- the gas-phase ion-pair formation e⁻ + InMe2(OAc) → InMe2⁺ + OAc⁻ + e⁻: r2SCAN-D4//ωB97X-D3(BJ) (remark: not checked against measurements) minimum energy thermochemically required for the reaction at 0 K 7.26 eV